Simulation summary

Task: estimate the HSE12s result for Zr substituting for Y in YPdSn in P-62m (11.1% Zr).
Answer: density of states within about 0.4 eV of the Fermi level 0.306 states/eV per atom

Q: What does r2SCAN give for the HfTi2C(100) surface in Cmmm, orthorhombic (11.4 Å thick film)?
A: The mean distance to the nearest neighbour is 2.129 Å, the distance between the film's outermost nuclei is 9.464 Å and the shortest distance between two atoms is 2.074 Å.

Task: estimate the PBEsol result for a neutral vacancy on the Fe sublattice in SrAcFeO4 in I4mm, tetragonal (periodic cell with 35 atoms).
Answer: density of states within about 0.4 eV of the Fermi level 0.311 states/eV per atom, spin polarisation near the Fermi level -53.21 %, net spin moment of the cell 11 μB and largest spin moment on one atom 2.196 μB

Task: estimate the r2SCAN result for NaHF2 in Pnnm (remark: doubtful: two programs disagree under PBEsol).
Answer: lattice constant c 3.347 Å

Q: What does optPBE-vdW give for Mo3VSe4Te4 in P1, triclinic?
A: The density of states within about 0.4 eV of the Fermi level is 0.471 states/eV per atom and the largest spin moment on one atom is 0.001 μB.

Q: What does LDA give for the (010) surface of Ge2STe in P21/m (8.0 Å film)?
A: The ionization energy is 5.00 eV.

Task: estimate the PET-OMAD-S (machine-learned potential) result for Ti2TaGe6 in C222, orthorhombic.
Answer: formation energy -0.45 eV/atom

Q: What does PBEsol give for a Li dopant on a Zn site in YHfZn2 in P4/mmm, tetragonal (1 in every 16 substituted)?
A: The density of states within about 0.4 eV of the Fermi level is 0.769 states/eV per atom.

Task: estimate the HSE12 result for a Sb dopant on a Sn site in Au7AgIn2Sn2 in C2/m, monoclinic (1 in every 4 substituted) (remark: doubtful).
Answer: density of states within about 0.4 eV of the Fermi level 0.265 states/eV per atom

Q: What does r2SCAN+rVV10 give for a Cr dopant on a Ge site in Zr3GeO8 in I-42m, tetragonal (1 in every 4 substituted)?
A: The net spin moment of the cell is 2 μB and the largest spin moment on one atom is 1.655 μB.

Task: estimate the vdW-DF2 result for a neutral Cu interstitial in Sr2Au3CuGa4 in C222, orthorhombic (periodic cell with 30 atoms).
Answer: density of states within about 0.4 eV of the Fermi level 0.420 states/eV per atom

Q: What does HSE06 give for GeSi2 in Pmna, orthorhombic?
A: The calculated band gap is 0.97 eV.

Task: estimate the HSE06 result for neutral antisite Zn on the Rh sublattice in MgY3Ir2RhZn2 in Amm2, orthorhombic (periodic cell with 36 atoms).
Answer: density of states within about 0.4 eV of the Fermi level 0.452 states/eV per atom

Q: What does HSE06 give for a (10-11)-oriented film of Ba2Sr7 (thickness ≈ 10 Å, indexed as {811} in the underlying cubic cell, Eu substituted for the outermost Sr)?
A: The largest spin moment on one atom is 7.258 μB.

Q: What does HISS give for the PbMn2Cl6(11-20) surface in P-31m, trigonal (9.7 Å thick film)?
A: The calculated band gap is 4.65 eV.

Task: estimate the PBEsol result for Cu5CoPt2Ni6 in Cm, monoclinic.
Answer: density of states within about 0.4 eV of the Fermi level 1.202 states/eV per atom, spin polarisation near the Fermi level -47.35 % and largest spin moment on one atom 1.731 μB

Q: What does HSE06 give for a (100)-oriented film of KGeF3 (roughly 14 angstroms thick, using the ordered phase's crystallographic axes)?
A: The calculated band gap is 4.48 eV.

Q: What does LDA give for CaMgMo2O8 in P2 (remark: doubtful: it includes the strain energy of another functional's geometry)?
A: The energy of mixing from MgMoO4 and CaMoO4 in the P2/c structure is 21.40 meV/atom.

Task: estimate the HSE06 result for an In dopant on a Si site (site 2 of 2) in W2TiSi2C5 in R3m, rhombohedral (1 in every 8 substituted).
Answer: density of states within about 0.4 eV of the Fermi level 0.243 states/eV per atom

Task: estimate the HSE06 result for Mg3Pb12TeS11Se3 in Cm, monoclinic.
Answer: calculated widest gap near the Fermi level 0.973 eV and calculated gap between filled and empty levels 0.973 eV

Q: What does r2SCAN give for Hf substituting for Ti (site 1 of 8) in Ti2Ta in P21/m (1 in 32)?
A: The density of states within about 0.4 eV of the Fermi level is 1.311 states/eV per atom.

Task: estimate the HSE06 result for the TiRh5Zn2(100) surface in I4/mmm, tetragonal (5.9 Å thick film).
Answer: work function 4.78 eV

Q: What does HSE06 give for a Si dopant on a P site in InAlPAs in P-4m2, tetragonal (1 in every 8 substituted)?
A: The calculated widest gap near the Fermi level is 1.493 eV and the calculated gap between filled and empty levels is 0.000 eV.

Task: estimate the r2SCAN result for TiAlBr6 in R-3, rhombohedral.
Answer: volume 26.1 Å³/atom